formula & symmetry & system & functional & result \\
\hline
Pd7B3 & P63mc & - & HSE06 & density of states within about 0.4 eV of the Fermi level 0.260 states/eV per atom \\
Ni3N & P6322 & P substituting for N, 1 in 6 & HISS & density of states within about 0.4 eV of the Fermi level 0.327 states/eV per atom \\
Pd13Cu3 & Amm2 & neutral point defect Pd_Cu (next to 2 Cu and 10 Pd), 32-site supercell & r²SCAN & density of states within about 0.4 eV of the Fermi level 1.446 states/eV per atom \\
PtSi2 & Pnnm & point defect Al_Si, 1 in every 16 substituted & r²SCAN+SOC & density of states within about 0.4 eV of the Fermi level 0.320 states/eV per atom \\
NbMoCu2Al8 & P312 & - & HSE06 & density of states within about 0.4 eV of the Fermi level 0.422 states/eV per atom \\
Sr3MgAl8 & R3m & point defect Tl_Al (site 2 of 4), 1 in every 32 substituted & HSE06 & density of states within about 0.4 eV of the Fermi level 0.472 states/eV per atom \\
HfZr2TiSi8 & Amm2 & point defect Ta_Zr, 25% Ta doping & PBEsol & density of states within about 0.4 eV of the Fermi level 0.325 states/eV per atom \\
Ag5Cu6Al & Cm & neutral point defect V_Ag (next to 7 Ag and 6 Cu), 36-site supercell & PBEsol & density of states within about 0.4 eV of the Fermi level 0.295 states/eV per atom \\
Zr2Pd9Ag & P4/mmm & point defect Ni_Pd (site 3 of 4), 1 in every 18 substituted & PBEsol & density of states within about 0.4 eV of the Fermi level 0.650 states/eV per atom \\
Co4InO8 & F-43m & point defect Ir_Co, 1 in every 8 substituted & r²SCAN & density of states within about 0.4 eV of the Fermi level 0.649 states/eV per atom; spin polarisation near the Fermi level -34.99 %; net spin moment of the cell 1.996 μB; largest spin moment on one atom 0.483 μB \\
TiNbMo2 & P4/mmm & point defect Fe_Mo, 1 in every 16 substituted & r²SCAN & density of states within about 0.4 eV of the Fermi level 1.085 states/eV per atom \\
TaNb4C5 & R-3m & - & BEEF-vdW & density of states within about 0.4 eV of the Fermi level 0.365 states/eV per atom \\